(101) Zn5Cu4Rh surface [P4/mmm], film thickness 11.6 Å
functional: r2SCAN
surface energy γ: 1.72 J/m²

(100) AlCu2Zr5 surface [I4/mmm], film thickness 10.7 Å
functional: BEEF-vdW
remark: doubtful: it includes the strain energy of another functional's geometry
surface energy γ: 1.71 J/m²

NiMoO4 [Cmcm], (110) surface, 9.4 Å film
functional: optB88-vdW
remark: doubtful: it includes the strain energy of another functional's geometry
surface energy γ: 2.26 J/m²

CaLaO4 [Cm], (010) surface, 4.0 Å film
functional: AM05
remark: doubtful: it includes the strain energy of another functional's geometry
surface energy γ: 0.78 J/m²

Au3Cu2 [C2/m], (001) surface, 4.5 Å film
functional: HSE06
remark: doubtful: it includes the strain energy of another functional's geometry
surface energy γ: 1.13 J/m²
experiment: Cu0.4Au0.6 (alloy): mean surface energy 0.91 J/m² (1123 K)

(110) RhLaGe surface [I41md], film thickness 6.1 Å
functional: r2SCAN
surface energy γ: 1.00 J/m²

(010) BiSr4Br5 surface [C2/m], film thickness 9.2 Å
functional: PBEsol
surface energy γ: 0.38 J/m²

(11-20) HgNaF3 surface [R3c], film thickness 11.7 Å
functional: r2SCAN
surface energy γ: 0.36 J/m²

(110) Co8Ti surface [I4/mmm], film thickness 10.5 Å
functional: r2SCAN
remark: doubtful
surface energy γ: 2.53 J/m²

PbFCl-type CeOCl [P4/nmm], (100) surface, 6.0 Å film
functional: PBEsol
surface energy γ: 0.84 J/m²

V [Fd-3m], (111) surface, 9.9 Å film
functional: AM05
remark: doubtful: it includes the strain energy of another functional's geometry
surface energy γ: 3.19 J/m²
experiment: V (bcc, Im-3m): mean surface energy 2.5 J/m²

(101) Nb9Ta surface [P4/mmm], film thickness 12.8 Å
functional: r2SCAN+D3(BJ)
surface energy γ: 2.99 J/m²